1. wurtzite OZn (space group P63mc), nearest-neighbor S_O–v_Zn pair, charge +1, spin 1/2, about C1 symmetry, nucleus: S with 1 O at 1.63 Å and 2 Zn at 2.42 to 2.69 Å, part of the defect and with the most spin: PBEsol on HSE06 geometries (remark: the isotropic part lacks core polarization) isotropic ³³S hyperfine coupling a 84.4 MHz, axial ³³S hyperfine coupling b (A∥ = a + 2b) 43.3 MHz
2. alpha-quartz SiO2 (space group P3221), S on O's site next to interstitial O, charge -1, spin 1/2, about C1 symmetry, nucleus: S with 1 Si at 2.09 Å and 1 O at 2.40 Å, part of the defect and with the most spin: r2SCAN on HSE06 geometries (remark: this charge is never the stable one; the isotropic part lacks core polarization) isotropic ³³S hyperfine coupling a 36.7 MHz, axial ³³S hyperfine coupling b (A∥ = a + 2b) 74.6 MHz
3. diamond-cubic Ge, nearest-neighbor S_Ge–Si_Ge pair, at the measured lattice, charge +1, spin 1/2, about Cs symmetry, nucleus: S with 1 Si at 2.26 Å and 2 Ge at 2.45 Å, part of the defect, 2.97 Å from the atom with the most spin: HSE06 (remark: the isotropic part lacks core polarization) isotropic ³³S hyperfine coupling a 106 MHz, axial ³³S hyperfine coupling b (A∥ = a + 2b) 7.61 MHz
4. m-HfO2, nearest-neighbor S_O–Ta_Hf pair, charge -1, spin 1, on the O site with 3 Hf at a mean 2.08 Å, about C1 symmetry, nucleus: S with 1 Ta at 2.33 Å, 3 Hf at 2.37 to 3.07 Å and 1 O at 2.68 Å, part of the defect, 2.33 Å from the atom with the most spin: r2SCAN on HSE06 geometries (remark: the isotropic part lacks core polarization) isotropic ³³S hyperfine coupling a -5.44 MHz, axial ³³S hyperfine coupling b (A∥ = a + 2b) -0.54 MHz
5. 4H-CSi, substitutional S on the C site complexed with substitutional vanadium on the Si site, 4H polytype, charge +1, spin 1, on the quasi-cubic site of C and the quasi-cubic site of Si, about C3v symmetry, nucleus: S with 3 Si at 2.18 Å and 1 V at 2.31 Å, part of the defect, 2.31 Å from the atom with the most spin: HSE06 (remark: the isotropic part lacks core polarization) isotropic ³³S hyperfine coupling a -10.6 MHz, axial ³³S hyperfine coupling b (A∥ = a + 2b) -0.32 MHz
6. ordered Hf0.5Zr0.5O2 (space group Pc), S_O, polar orthorhombic phase, Hf and Zr in alternate (001) planes, charge -1, spin 1/2, on the O site with 1 Hf and 2 Zr at a mean 2.11 Å, about C1 symmetry, nucleus: S with 2 Zr at 2.37 to 2.41 Å, 2 Hf at 2.47 to 3.00 Å and 2 O at 2.62 to 2.72 Å, part of the defect, 2.37 Å from the atom with the most spin: HSE06 (remark: the isotropic part lacks core polarization) isotropic ³³S hyperfine coupling a -3.95 MHz, axial ³³S hyperfine coupling b (A∥ = a + 2b) -0.22 MHz
7. wurtzite AlN (space group P63mc), nearest-neighbor Ge_Al–S_N pair, charge +1, spin 1/2, about Cs symmetry, nucleus: S with 3 Al at 2.23 to 2.27 Å and 1 Ge at 2.34 Å, part of the defect, 2.34 Å from the atom with the most spin: r2SCAN on HSE06 geometries (remark: this charge is never the stable one; the isotropic part lacks core polarization) isotropic ³³S hyperfine coupling a -1.98 MHz, axial ³³S hyperfine coupling b (A∥ = a + 2b) -0.51 MHz
8. diamond cubic Si (space group Fd-3m), nearest-neighbor S_Si–N_i pair, charge 0, spin 1/2, about Cs symmetry, nucleus: S with 3 Si at 2.30 to 2.34 Å, part of the defect, 2.34 Å from the atom with the most spin: DD-PBE0 on HSE06 geometries (remark: the cell is far too small for this state; the isotropic part lacks core polarization) isotropic ³³S hyperfine coupling a 136 MHz, axial ³³S hyperfine coupling b (A∥ = a + 2b) 2.39 MHz